formula, system, method, remark, defect level (+1/-1) above E_V of silicon [eV]
an O vacancy with added H near the interface of HfO2/SiO2 on Si(001) (model 2), "0.8 Å into the amorphous SiO2 from interface 1, the upper (001) face of Si against SiO2", HISS, one site in one model; the passivant doesn't stay bonded at the defect; its depth differs with its charge; the same calculation in HSE06 missed its lab check, 0.80